Computed values

ordered Hf0.5Zr0.5O2 (Pc), pair made of an O-site vacancy and a La-on-Hf substitution, atomically ordered alloy, global-minimum geometry for each charge state q; DFT-HSE06 (remark: not checked against measurements); lowest principal value of the elastic dipole tensor for q = -1, E_F = E_VBM (positive = expansive): 9.4 eV; intermediate principal value of the elastic dipole tensor (positive = expansive) for charge state -1, Fermi level at the VBM: 14.6 eV; maximum principal elastic dipole, charge -1, E_F − E_VBM = 0 (positive for expansion): 17.8 eV
AlH2I adsorbed on the Al-terminated NiAl(100) surface; detailed balance with unit sticking on rev-vdW-DF2 (remark: this method missed its lab check on binding energies); log10 of the thermal desorption rate constant k_des in s⁻¹ at 200 °C: -12.3; log10 of the thermal desorption rate constant k_des in s⁻¹ at 300 °C: -7.1; log10 of the thermal desorption rate constant k_des in s⁻¹ at 400 °C: -3.5
interstitially incorporated Co in amorphous AlN, charge state q = 0, lowest-energy site per supercell, averaged over supercells; r²SCAN+rVV10 on r²SCAN geometries (remark: not checked against measurements; a learned potential made the glass); dissolution energy relative to bulk Co: 1.67 eV; insertion energy relative to an isolated Co atom: -3.22 eV
4H-CSi (P63mc), Ag-on-Si substitution, 4H polytype, charge +1, spin 1, on the hexagonal site of Si, about C1 symmetry, nucleus: C with 4 Si at 1.87 to 1.89 Å, 2.9 Å from the atom with the most spin; PBEsol on HSE06 geometries; ¹³C Fermi contact term a: 6.17 MHz; dipolar ¹³C hyperfine coupling constant T (A∥ = a_iso + 2T): 2.49 MHz; site spin magnetisation (Voronoi-cell integration): 0.045 electrons
a 3-atom Rh cluster on bare monoclinic ZrO2(-111), lowest form found, unreacted with the surface; r²SCAN+rVV10 (remark: this method missed its lab check; rests on an intact structure that is metastable against reacting with the surface); −E_form per atom of the adsorbed cluster, relative to isolated adatoms (positive = stable): 0.79 eV; dissociation energy for loss of one atom as an isolated adatom: 1.05 eV
CH3C(O)CC(CH3)O(ads) on (Al,Rh)-terminated RhAl(110) with O preadsorbed at 5.9 nm⁻², lateral cell area: 1.01 nm²; rev-vdW-DF2 (remark: the surface itself rearranges); net adsorbate charge (Bader partitioning of the electron density): -1.22 e; Δφ on adsorption: -1.07 eV; highest harmonic vibrational frequency of the adsorbate: 3090 cm-1
otherwise bare Si0.5Ge0.5(001)-2×1 surface, biaxially strained by −2.0% to match the in-plane lattice of Si, reaction GaCH3* → Ga* + CH3* (decomposition of an adsorbed fragment; the group's CH3 moves to a surface Ge atom that is two bonds from its site) bridging the two atoms of one dimer (Si and Si), lateral cell area of 2.36 nm²; r²SCAN+rVV10 (remark: not checked against measurements; one random arrangement of the alloy; the initial surface has a lower form; the surface rearranged as it relaxed); reaction energy (negative = exothermic): -0.85 eV; reaction energy into the product at the optimal site identified: -1.05 eV
F at an interstitial site in amorphous In-Zn oxide (In:Zn = 1:3 at. ratio), site where it relaxes to a fluoride ion in charge state -1, F coordinated to two Zn atoms at 2.03 and 2.05 Å, E_F at the CBM, relative to ½F2; DFT-r2SCAN (remark: a learned potential made the glass; not checked against measurements; one site in one model); formation energy in charge state -1: -2.80 eV
reaction MoHCp(CO)3* → MoH(cyclo[CCHCHCHCH])(CO)3* + H* on Mo(110) precovered with 11.4 H per nm², lateral cell area: 1.75 nm²; r²SCAN+rVV10//rev-vdW-DF2 (remark: the same calculation in rev-vdW-DF2 missed its lab check on clean surfaces' barriers; the barrier may be far too high, as the path may not begin at the reactant's lowest pose); E_a,app (from the gas-phase reactant): -3.09 eV
amorphous In-Zn oxide (In:Zn = 1:5), O atom (bonded to 3 In; 3.70 Å from the defect) at two interstitial H from a split H2 (charge 0; as one H on metal and a hydroxyl; the metals nearest to either H are Zn at 1.6 Å, Zn at 2.4 Å, Zn at 2.5 Å, In at 2.6 Å and In at 2.7 Å); HSE06 on r²SCAN geometries (remark: such values missed their lab check; a learned potential made the glass; includes a lasting rearrangement of the glass); nuclear quadrupole coupling constant C_Q of ¹⁷O: 3.70 MHz
gas-phase abstraction reaction between Sb(N(CH3)2)3 and oxygen atoms producing Sb(CH3NCH2)(N(CH3)2)2 plus OH; ωB97X-D3(BJ); internuclear separation of the reacting C–H bond in the first reactant: 1.11 angstrom; MBO(C–H) for the reacting bond in the first reactant: 0.95; first reactant's Hirshfeld charge on antimony: 0.45 e; partial charge on the reacting carbon atom of the first reactant (Hirshfeld): -0.08 e
one Ge atom filling a monovacancy 4.5 Å beneath the Ti(0001) surface; RPBE on rescaled rev-vdW-DF2 geometries (remark: the same calculation in rev-vdW-DF2 missed its lab check on pure metals; magnetic, but relaxed without spin); Ge-for-Ti substitution energy vs. solid germanium and titanium: -1.39 eV
Ru(0001), with a quarter layer of O in hcp hollows (2×2), C atom (bonded to 2 H, N and C) of intact adsorbed HNEtMe, coverage 0.99 per nm²; RPBE ΔSCF on r²SCAN+rVV10 geometries (remark: not checked against measurements); core-level C 1s binding-energy shift (relative to C bonded to 2 H, N and C in gaseous HNEtMe, after adding the adsorbate-free surface's work function): -0.80 eV
elementary step SiI3* → SiI2* + I* on the Si-terminated (210) surface of HfSi (cell with b < c < a); RPBE//rev-vdW-DF2 (remark: not checked against measurements; an adsorbate has partly split); ΔE_rxn (species adsorbed separately): -0.51 eV
substitutional V on the Ni site in amorphous Ni50Ta50, mean across local environments, one per site; PBEsol on r²SCAN geometries (remark: not checked against measurements; a learned potential made the glass; only 2 sites gave a value); energy of substitution with V and Ni chemical potentials taken from the bulk elements: 0.73 eV
bare monoclinic HfO2(-111), ligand transfer O* + WOF4 → O-WOF3* + F*, which hands F to a top Hf atom (originally bonded to 6 O), 1.31 nm² cell; r²SCAN+rVV10 (remark: not checked against measurements); binding energy of the reactant on the surface before reaction (negative if bound): -3.34 eV; reaction energy with the separated reactants as the zero of energy: -3.07 eV
α-cristobalite SiO2(101) surface with a coverage of 4.9 F/nm², etch step (*O)2SiF2 + CF3(g) → (*O)SiF2(CF3) + *O• (CF3• breaking the Si-O back bond, from the Si side; once the site has reacted with 1 HF), 1.63 nm² slab model; transition-state theory on rev-vdW-DF2//r²SCAN+rVV10 (remark: r2SCAN+rVV10 missed its lab check on barriers; a lower path may exist; semilocal DFT tends to lower or remove radicals' barriers); log10 of the reaction rate per free site in s⁻¹ from the gas phase at 1 Torr and 25 °C: -35.0; log10 of the reaction rate per free site in s⁻¹ from the gas phase at 1 Torr and 250 °C: -19.1; log10 of the reaction rate per free site in s⁻¹ from the gas phase at 1 Torr and 600 °C: -10.5; log10 of the rate constant in s⁻¹ for reaction from the adsorbed state at 25 °C: -26.7; log10 of the rate constant in s⁻¹ for reaction from the adsorbed state at 250 °C: -10.2
MgO (Fm-3m), Re on Mg's site, charge -1, atom: Mg with 6 O at 1.98 to 2.11 Å, 4.2 Å from the defect; PBEsol ΔSCF on r²SCAN geometries (remark: such values missed their lab check, which had only other elements; the frozen core may make Mg's shifts 10 to 20% too large); Mg 2p XPS chemical shift relative to the defect-free host: -0.49 eV
gas-phase dissociative ionization e⁻ + ScCl2(NMe2) → ScCl(NMe2) + Cl⁺ + 2 e⁻; r²SCAN-D4//ωB97X-D3(BJ) (remark: not checked against measurements); thermochemical onset at 0 K: 18.45 eV
Al4Sb3As (P-43m), Hf on Al's site, an ordered alloy; r²SCAN+rVV10; unpaired-electron count n_unp at a net charge of +1: 0.0; unpaired-electron count n_unp at a net charge of 0: 1
clean Ta(110), ordered monolayer of the carboxylic acid C7HF5O2 (R-COOH → RCOO* + ½ H2, R = pentafluorophenyl), 4.35 molecules per square nanometre, with 2 in the computational cell; r²SCAN+rVV10 on rev-vdW-DF2 geometries (remark: this kind of calculation missed its lab check; such changes were mostly too negative; a carboxylate has bent over, and binds through its carbon too); work function shift relative to the uncoated surface: 0.28 eV
Si segregated at the Σ5 (210)[001] symmetric tilt grain boundary in fcc Ir, areal solute density 1/0.83 nm⁻²; DFT-r2SCAN (remark: only its sign was checked against measurements; the fracture surfaces are metastable); Rice-Wang strengthening energy per solute atom (positive = strengthening, negative = embrittling), solute in its most stable site on either fracture surface: -0.69 eV; areal change in separation energy caused by the solute, for the most favorable site on either fracture surface: -0.13 J/m^2
wurtzite BeO, Er-on-Be substitution, each chemical potential set to the energy per atom of the pure element; DFT-HSE06 (remark: the guest's 4f shell is frozen; not checked against measurements); formation energy (E_F = E_g/2): 3.77 eV; equilibrium charge state for a mid-gap Fermi level: 1 e; defect formation energy of the +1 charge state for E_F at the valence band edge: -1.01 eV; defect formation energy of the 0 charge state for E_F at the valence band edge: 6.79 eV; defect formation energy of the -1 charge state for E_F at the valence band edge: 14.91 eV; defect formation energy of the -2 charge state for E_F at the valence band edge: 23.46 eV
shorted capacitor of wurtzite Al0.67Sc0.33N (0001) on Mo(110) and under Ti-ended TiN(111), 8 cation planes thick, ordered alloy with zigzag chains of the rarer cation, bcc Mo and rock-salt TiN strained to fit the film, abrupt single-domain model, at the top electrode; PBEsol with a finer k-mesh on r²SCAN+rVV10 geometries (remark: the same calculation in r2SCAN+rVV10 missed its lab check; the top electrode is strained by up to 5.6%; includes any change in the interface's bonding); switching-induced shift of the electron injection barrier (P away from minus toward the electrode): -0.98 eV
gaseous BBrI2, name: bromodiiodoborane; binary-encounter-Bethe (BEB) theory on G0W0 levels//ωB97X-D3(BJ) (remark: not checked against measurements); σ_ion (total, electron impact, 10 eV): 0.0691 Å²; σ_ion (total, electron impact, 12 eV): 1.56 Å²; σ_ion (total, electron impact, 15 eV): 4.64 Å²; σ_ion (total, electron impact, 20 eV): 9.02 Å²; σ_ion (total, electron impact, 30 eV): 14.0 Å²; σ_ion (total, electron impact, 50 eV): 16.9 Å²
F-43m ZnSe containing 3.4×10²⁰ cm⁻³ of Br_Se defects (1.56% of Se sites), non-SOC calculation, ordered array of neutral impurities, host at its undoped r2SCAN lattice constants; DFT-r2SCAN (remark: the same calculation in HSE06 missed its lab check); E_F − E_V: 2.702 eV; upward shift of the absorption onset energy: 0.928 eV; electron Drude effective mass: 0.303 m0; bare free-carrier plasmon energy: 1.25 eV
SiHI2/IrSi(011) (b < a < c setting, Si-terminated) with 8.3 I/nm² preadsorbed, lateral cell area: 1.57 nm²; RPBE//rev-vdW-DF2 (remark: the same calculation in rev-vdW-DF2 missed its lab check on clean surfaces; the layer rearranges into a higher form than its reference, and a lower one may exist; an adsorbed state may be short-lived); formation energy (gas-phase references: HI, SiH4, H2): 1.05 eV; change in adsorption energy relative to the clean surface (positive = weaker binding): 3.36 eV
F-decorated O vacancy near the interface of amorphous Al2O3 on amorphous SiO2, 1.2 Å from interface 2 on the amorphous Al2O3 side; HISS (remark: one site in one model; a lower structure may be missing; not checked against measurements); ΔE of the passivation reaction with F2 molecules as reference, E_F = midgap of a-Al2O3 (ΔE < 0 exothermic): -4.55 eV; ΔE_pass for HF → passivated defect + 1/2 H2, E_F at midgap of a-Al2O3 (negative = exothermic): -1.51 eV
a 6-layer stack of WS2 in AbA BcB CaC AbA CaC AbA stacking, sites lettered from the bottom, anions in capitals; r²SCAN+rVV10 (remark: not checked against measurements); avg. ESP at layer 2 atoms minus avg. ESP at layer 1 atoms (bottom-up numbering): -46.4 mV; transferred electron density Δn from layer 1 (lower) to layer 2 (upper): 1.64 ×10¹² cm⁻²; avg. ESP at layer 3 atoms minus avg. ESP at layer 2 atoms (bottom-up numbering): -54.8 mV; transferred electron density Δn from layer 2 (lower) to layer 3 (upper): 1.69 ×10¹² cm⁻²; avg. ESP at layer 4 atoms minus avg. ESP at layer 3 atoms (bottom-up numbering): -54.8 mV; transferred electron density Δn from layer 3 (lower) to layer 4 (upper): 1.72 ×10¹² cm⁻²
the gas-phase ligand exchange TiHBr3 + SiH4 → TiH2Br2 + SiH3Br; ωB97X-D3(BJ); activation entropy at 298 K and 1 bar relative to the separated reactants on the singlet surface: -134.9 J/(mol K); ΔZPE‡ (singlet, relative to separated reactants): 6.1 kJ/mol
•Ge≡Ge3 defect near the Al2O3/Ge(001) interface, 0.7 Å into the Ge from interface 1, the upper (001) face of Ge against Al2O3, total charge 0, reaction: Ge-H + H′2 → Ge-H′ + HH′; r²SCAN + harmonic transition-state theory (remark: one path at one site in one model; an end point may not be fully relaxed; more than one step, with one saddle converged; HSE06 and r2SCAN have different tops; only H's modes are counted; no tunnelling; not checked against measurements); hydrogen-to-deuterium isotope effect on the backward reaction rate at 125 °C: 3.0; hydrogen-to-deuterium isotope effect on the backward reaction rate at 400 °C: 2.4
O-vacancy defect near the SiO2/Si0.25Ge0.75(001) interface, Si0.25Ge0.75 strain-free, 0.1 Å into the Si0.25Ge0.75 from interface 1, total charge 0, reaction: Si-Si + HF → Si-F + H-Si; DFT-r2SCAN (remark: one path at one site in one model; an end point may not be fully relaxed; the path dips below its end; not checked against measurements); barrier height for the reverse reaction: 1.73 eV